Task: estimate the vdW-DF3-opt1 result for La3Y3MgIn2Al3 in Imm2.
Answer: density of states within about 0.4 eV of the Fermi energy 0.641 states/eV per atom

Task: estimate the rVV10 result for Hf3Se2 in I4/mmm.
Answer: frequency of the lowest Γ-point optical mode (negative values denote imaginary frequencies) 70.04 cm⁻¹

Q: What does r2SCAN meta-GGA give for intermetallic Au₄AgIn in C2/m, monoclinic (+1.6% uniaxial deformation along [001], cell otherwise fixed)?
A: The density of states within about 0.2 eV of the Fermi energy is 0.299 states/eV per atom, the strain-induced change in total energy is 2.259 meV per atom and the longitudinal stress in uniaxial tension (+) or compression (−) is 2.359 GPa.

Q: What does r2SCAN meta-GGA give for Ti2CuPd5 in I4/mmm?
A: The atomic volume is 14.5 Å³/atom.

Task: estimate the HSEsol result for Ga3AlP4 in R3m.
Answer: theoretical VBM–CBM gap 2.14 eV

Q: What does DFT-LDA give for SnSiAs2 in I-42d?
A: The ΔE_f is 0.14 eV per atom.

Q: What does PBEsol+D3 give for ordered Sr₀.₅Ca₀.₅S in R-3m, rhombohedral?
A: The ΔE_f is -2.43 eV per atom.

Task: estimate the HSEsol result for intermetallic VNbRh₆ in P4/mmm, tetragonal.
Answer: atomic volume 13.4 Å³/atom

Task: estimate the HSE06 hybrid DFT result for Cd₄SSe₂Te in P-4m2, tetragonal.
Answer: theoretical minimum vertical band gap 1.342 eV

Task: estimate the HSE03 result for Pd5Al7 in I4mm.
Answer: theoretical VBM–CBM gap 0.00 eV

Q: What does HSE06 hybrid DFT give for potassium sodium thallium iodide (KNaTl₂I₄) in P2/m, monoclinic (uniaxially strained by -1.5% along [100])?
A: The theoretical minimum vertical band gap is 3.578 eV.

Task: estimate the rVV10 result for ordered TlI₀.₅Cl₀.₅ in Amm2, orthorhombic (biaxially strained by +1% in the (001) plane).
Answer: strain-induced change in total energy 1.006 meV per atom and mean in-plane stress σ_∥ (positive = tensile) 0.443 GPa